DFT results

When a Hf atom (bonded to 5 O at 1.96 to 2.17 Å; 6.1 Å from the defect's centre; 1.2 Å into the monoclinic HfO2 from the interface) at an O vacancy with added 2 H (charge +4; 0.5 Å into the amorphous SiO2 from the interface) in a stack of monoclinic HfO2(001) on amorphous SiO2 is calculated with HSE06 ΔSCF (remark: atoms' shifts narrowly missed their lab check; one small model of the interface; atoms move off their sites; the passivant doesn't stay bonded at the defect; the frozen core made Hf's shifts 21% too large in test molecules), the Hf 4f BE shift vs. the same atom without the defect is 1.00 eV.
We ran LC-ωPBE-D3(BJ)/SMD//B3LYP-D4 with no outer waters and a literature proton hydration energy on aqueous [TiF4(H2O)2] + e⁻ = [TiF4(H2O)2]⁻ (remark: the same calculation in ωB97M-V/SMD missed its lab check; the method's mean absolute error on like measurements is 0.44 V) and found that its standard potential E° vs. SHE is -0.42 V.
When the reaction CF2CCHCCF* → CCCHCCF2* + F* on Al/Cu-terminated θ-CuAl2(101) is calculated with optB88-vdW//rev-vdW-DF2 (remark: not checked against measurements), the energy of reaction with all species adsorbed separately is -1.85 eV.
We ran r²SCAN+rVV10//rev-vdW-DF2 on the surface reaction Ti(CH3)Cl3_ad → Ti(CH3)Cl2_ad + Cl_ad on Si-precovered, Si-terminated C54-TiSi2(111) (8.8 Si_ad nm⁻²) (lateral cell area: 1.36 nm²) (remark: the same calculation in rev-vdW-DF2 missed its lab check on clean surfaces' barriers) and found that its reaction barrier measured from the adsorbed reactant is 0.38 eV, its apparent activation barrier, referenced to the gas-phase reactant is -0.11 eV and its change in transition-state energy from the clean surface, with both energies relative to the gas is 0.17 eV.
We ran ωB97M-V/SMD//B3LYP-D4 on the aqueous cleavage of the In-O bond of In(OH)2(H2O)-OIn(OH)2(H2O) (a cluster model of In2O3) by two HF (3 further explicit waters, etchant at 1 mol/L, its parts already together, a path on which the metal first binds the new group) (remark: this method missed its lab check; includes the metal's uptake of water; the metal may hold too few waters; forms with a further bridge, which can be much lower, were left out) and found that its Gibbs free energy of the reactant complex relative to the separated reactants at 25 °C is -99.0 kJ mol⁻¹, its ΔG‡(TS1) vs. separated reactants (In–F formation, 25 °C) is -82.7 kJ mol⁻¹, its Gibbs free energy of the first intermediate (bond intact, new non-water ligand on the metal) relative to the separated reactants at 25 °C is -117.0 kJ mol⁻¹, its Gibbs energy of the In–F bond-forming transition state (TS2) at 25 °C measured from the reactants at infinite separation is -86.2 kJ mol⁻¹, its ΔG of the second intermediate vs. separated reactants (bond intact, new ligand other than H2O on the metal, 25 °C) is -127.5 kJ mol⁻¹ and its ΔG‡ for In-O bond cleavage via TS3 measured from the separated reactants at 25 °C is -85.1 kJ mol⁻¹.
We ran r²SCAN+rVV10 on a 6-atom Pt cluster on θ-TaN(0001), with a full layer of NH in the places of the next N (lowest form found, unreacted with the surface) (remark: this method missed its lab check; a larger cell may hold a lower, longer shape; rests on an intact structure that is metastable against reacting with the surface; the program warned about an electronic state; the slab's magnetism may be an artefact; an idealized termination) and found that its per-atom dissociation energy of the supported cluster into isolated adatoms is 1.89 eV, its energy required to detach a single atom from the cluster onto the bare surface as an isolated adatom is 2.33 eV, its per-atom energy with the bulk metal as zero is 2.23 eV, its Eb/n relative to isolated gas-phase atoms (positive = bound) is 3.88 eV, its dissociation energy into adsorbed 4-atom and 2-atom clusters is 3.23 eV and its dissociation energy into adsorbed 3-atom and 3-atom clusters is 2.92 eV.
When Nb on Mo's site next to O on S's site in 2H-MoS2 in P63/mmc (2H polytype, at the measured lattice, charge -1, atom: Mo with 1 O at 2.07 Å and 5 S at 2.39 to 2.41 Å, 2.1 Å from the defect) is calculated with r2SCAN, the net Bader charge on Mo in the ground state is 1.37 e and the Mo Bader charge variation ΔQ with respect to the perfect lattice is 0.11 e.
We ran HSE06//r²SCAN+rVV10 on OH-terminated Si(111) (one OH per top Si) with 7.8 OH per nm² replaced by Cl (A = 1.15 nm² per surface cell) (remark: r2SCAN+rVV10 missed its lab check on level shifts) and found that its vacuum potential energy step change from the unmodified surface, relative to the deep-slab potential is 1.46 eV.